Calculations on the CH3CHCHCH2 adsorbate on Ru(0001) with RPBE//rev-vdW-DF2 (remark: the same calculation in rev-vdW-DF2 missed its lab check) yield a formation energy relative to CH4(g) and H2(g) of 3.79 eV. Calculations on an O atom (bonded to 1 In, 1 Ga and 1 Zn; 2.37 Å from the defect) at interstitial H (charge -1; as a hydroxyl; nearest metals Zn at 2.5 Å, In at 2.7 Å, In at 2.7 Å, Zn at 3.1 Å and In at 3.3 Å) in amorphous InGaZnO4 of low density (5.24 g/cm³) with DFT (r2SCAN) (remark: such values missed their lab check; a learned potential made the glass; it may ionize in a larger cell; metals trap two of the electrons, and in HSE06 such forms are almost never as stable as charge +1; includes a lasting rearrangement of the glass) yield a ¹⁷O QCC (C_Q) of 4.70 MHz and a quadrupolar asymmetry parameter ηQ of 0.35. With r2SCAN+rVV10, we obtain for Fe adatom on free-standing graphene with a hexavacancy (one six-membered ring missing) whose 6 rim atoms are replaced by O (initial adsorption site, periodic layer of 66 atoms per supercell) a work function on the side with the atom of 4.07 eV. Calculations on L10 TiGa in P4/mmm ((001) top surface, current in that plane and perpendicular to [100], single crystal with fully diffuse surfaces) with r2SCAN + a Boltzmann size-effect model (remark: not checked against measurements; its bulk resistivity comes from a calculation that missed its lab check) yield a ρ(295 K) of a square wire, w = h = 5 nm of 21.4 μΩ cm, a ρ(295 K) of a square wire, w = h = 10 nm of 16.7 μΩ cm and a ρ(295 K) of a square wire, w = h = 20 nm of 14.3 μΩ cm. With PBEsol on r2SCAN geometries, we obtain for the inversion domain boundary of the type IDB* on (10-10) in GaN in P63mc (under 2% tensile biaxial strain in the plane) (remark: not checked against measurements) a planar fault energy of 238 mJ/m². With PBE0-D3(BJ)/SMD//B3LYP-D4 with no outer waters, we obtain for the aqueous equilibrium [In(H2O)6]³⁺ + C4H5NO4²⁻ ⇌ [In(C4H5NO4)(H2O)3]⁺ + 3 H2O (ligand, in any protonation state: L-aspartate) (remark: the same calculation in ωB97M-V/SMD missed its lab check; the method's mean absolute error on like measurements is 8.8 log units) a log10 of the association constant at 25 °C of 29.3. Calculations on substitutional palladium (PdC) in cubic C (carbon) in Fd-3m, no. 227 with DD-RSH-CAM yield a ZPL (e⁻ capture at q = +1) of 3.08 eV, a Franck-Condon shift dFC for capture of an electron by a center of charge +1 of 0.29 eV, an average phonon energy ⟨ħω⟩ for electron trapping at a defect of charge +1 of 86 meV, a lower limit of the Huang-Rhys parameter for electron capture at q = +1 of 3.4, a classical barrier for nonradiative electron capture in the +1 charge state of 6.63 eV and a luminescence peak if a centre of charge +1 captures an electron radiatively of 2.79 eV. Calculations on an O atom (neighbours Ga at 1.89 Å (which has 4 O), Ga at 1.95 Å (3 O), Ga at 2.02 Å (5 O); 2.61 Å from the defect) at an O vacancy (charge +1; the missing O was bonded to 3 Ga; nearest metals Ga at 1.8 Å, Ga at 2.2 Å, Ga at 2.2 Å, Ga at 2.7 Å and Ga at 3.4 Å) in amorphous In-Ga oxide (In:Ga = 1:5) with HSE06 on r2SCAN geometries (remark: a learned potential made the glass; this form is never the stable one in HSE06) yield a s-channel spin population in the atom's projector augmented-wave sphere of 0.009 electrons and a p spin population ρp inside the atom's PAW sphere of 0.048 electrons. Calculations on a lithium interstitial (Li_i) in wurtzite beryllium monoxide (defect charge of +1) with hybrid DFT (HSE06) yield a Li-O bond length (3 nearest O atoms) of 1.77 Å, a Li–O bond-stretching force constant (3 nearest O neighbours) of 5.1 eV/Å², a Li-Be bond length (3 nearest Be atoms) of 1.90 Å, a Li–Be bond-stretching force constant (3 nearest Be neighbours) of 6.5 eV/Å², a Li–O distance (4th to 6th nearest O atoms) of 2.02 Å and a bond-stretching force constant k between Li and its 4th through 6th closest O atoms of -0.1 eV/Å². Calculations on the reaction Si-Si + NH3 → Si-NH2 + H-Si of one molecule with one Si-Si bond in hydrogenated amorphous silicon carbide (SiC:H) with 42% H (modelled as Si40C44H60) (at one 2.47 Å bond picked for a low transition state, with the attacked Si bonded to 3 C and 1 Si, and the leaving Si to 3 C and 1 Si at angles of 101°, 110° and 119° to the bond) with PBE0-D3(BJ) on r2SCAN+rVV10 geometries (remark: the glass is a bond-switching model) yield a computed Γ-point band gap of the cell before the molecule is introduced of 4.67 eV, a computed Γ-point band gap of the supercell in the pre-reaction complex of 4.54 eV, a computed band gap Eg at Γ for the transition structure of 3.46 eV and a computed Eg(Γ) of the product cell of 4.78 eV. Calculations on the gas-phase electron-impact dissociative ionization e + IrCl(PF3) → Ir(PF3)⁺ + Cl + 2e with PBE0-D3(BJ)//ωB97X-D3(BJ) (remark: not checked against measurements) yield a thermochemical onset at 0 K of 11.70 eV. With HSE06-D3(BJ)//r2SCAN+rVV10, we obtain for the reaction phenol → OPh* + H* (by O-H scission, opening one of the surface's Si-O bonds) on methylated amorphous SiO2 with 2.8 × 10¹⁴ Si-CH3/cm² and 1.4 × 10¹⁴ OH/cm² (SiOCH model) (surface cell area 1.45 nm²) (remark: r2SCAN+rVV10 missed its lab check on barriers; one patch of a glass that a learned potential made; the slab may have a lower form) a surface reaction barrier starting from the adsorbed state of 1.19 eV and an apparent barrier (transition state vs. separated reactants) of 0.26 eV. With hybrid DFT (HSE06), we obtain for substitutional antimony on the aluminum site (SbAl) in α-aluminium oxide in R-3c, no. 167 (charge -3, spin 1/2, about C1 symmetry, nucleus: O with 3 Al at 1.80 to 1.86 Å and 1 Sb at 2.12 Å, 2.12 Å from the atom with the most spin) (remark: this charge is never the stable one) a p contribution to the site's PAW-sphere spin magnetisation of 0.045 electrons. With harmonic transition-state theory on RPBE//rev-vdW-DF2, we obtain for the reaction MoOBr2* → MoBr2* + O* on Mo(111) a decadic logarithm of the forward rate coefficient in s⁻¹ at 200 °C of 7.4, a decadic logarithm of the forward rate coefficient in s⁻¹ at 300 °C of 8.4, a decadic logarithm of the forward rate coefficient in s⁻¹ at 400 °C of 9.1 and a log10 kb (s⁻¹ per site, unit coverages) at 300 °C of 8.4. Calculations on the band of the antisymmetric Si-H stretch of SiH2 bonded to C and Si (one mode per cell) at the reacting site after the step SiH3CH3(g) → SiH2CH3* + H* (at an adatom and the nearest rest atom (bare Si and bare Si)) on clean Si(111)-2×2 with adatoms (1.5 nm² surface cell) with r2SCAN+rVV10 (remark: the product may have lower forms) yield an average length of the bonds undergoing the stretching vibration of 1.490 Å and a bond-parallel Cartesian force constant k∥ between the two bonded atoms of 16.0 eV/Å². With r2SCAN+rVV10, we obtain for MeSO3H adsorbed on hydroxylated anatase TiO2(001), with 4.7 terminal OH per nm² (not dissociated, surface concentration 0.78E14 cm-2) (remark: the real surface's reconstruction is left out; at best metastable, as a reacted form is lower in r2SCAN+rVV10) a shortest H-bond length, O-H···O, measured from the adsorbate's H to the acceptor O of 1.51 Å, a largest change in O–H bond distance upon adsorption of 0.061 Å and a largest change in S–O bond distance upon adsorption of -0.060 Å. Calculations on polar orthorhombic (Pca21) ZrO2 with Mg on 3.12% of the cation sites and compensating vacancies on 1.56% of the O sites (coherently strained (001) film, +1% biaxial, disorder represented by one Zr31MgO63 quasirandom cell, single ferroelectric domain, 1-axis long, 3-axis parallel to the fluorite-referenced polarization) with DFT (r2SCAN) (remark: not checked against measurements) yield an elastic modulus C44 of 77 GPa, an elastic modulus C55 of 65 GPa and an elastic modulus C66 of 99 GPa. With r2SCAN+rVV10 on rescaled rev-vdW-DF2 geometries, we obtain for near-surface outward diffusion of atomic C in the Si-terminated TaSi2(10-12) slab (1.0 C atoms/nm², from the most stable subsurface site within 2.15 Å of the surface to the most stable surface site) (remark: not checked against measurements) an overall barrier height excluding zero-point energy of 0.60 eV. Calculations on a freestanding 0.84-nm-thick (001)-oriented thin film of orthorhombic NiSi (nickel monosilicide) in Pnma, no. 62 (12 atomic layers thick, terminated on each side by Si 0.59 Å above the next Ni plane before relaxation, ordered top-side H adsorption at 5.9×10¹⁴ atoms/cm²) with DFT (r2SCAN) yield a vertical distance of hydrogen above the slab's uppermost atom of 1.43 Å and a shortest H(ads)–Si interatomic distance of 1.50 Å. Calculations on outward diffusion of O at the Pd(111) surface (1.7 O atoms/nm², from its most stable site up to 2.15 Å deep to that on the surface) with RPBE on rescaled rev-vdW-DF2 geometries yield an overall barrier height excluding zero-point energy of 0.30 eV. With DFT (r2SCAN), we obtain for a Ga atom (bonded to 4 O; 3.81 Å from the defect) at an O vacancy (charge 0; the missing O was bonded to 2 In, 1 Ga and 1 Zn; nearest metals In at 1.8 Å, In at 1.9 Å, Ga at 2.2 Å, Zn at 2.5 Å and Ga at 3.6 Å) in amorphous 1:3:2 indium-gallium-zinc oxide (remark: such values missed their lab check; a learned potential made the glass) a ⁷¹Ga quadrupolar coupling constant C_Q of 9.5 MHz and a quadrupolar asymmetry parameter ηQ of 0.12. Calculations on *CH3NC(CH3)NCH2 → *CH3NC(CH3)NCH + *H on RuAl(100) (Al-terminated) with optB88-vdW//rev-vdW-DF2 (remark: not checked against measurements) yield a reaction energy for separately adsorbed reactants and products of 0.94 eV. With RPBE on r2SCAN geometries, we obtain for slip along [001] on the (110) plane of cubic RuTi in Pm-3m, no. 221 (remark: not checked against measurements) an unstable stacking fault energy γ_usf with relaxation only normal to the slip plane of 1955 mJ/m². With PBE0-D3(BJ)//ωB97X-D3(BJ), we obtain for the electron-induced loss of a singly charged bromine cation from gas-phase GeH2Br2 leaving neutral GeH2Br and 2 free electrons (remark: not checked against measurements) a thermochemical onset at 0 K of 15.17 eV.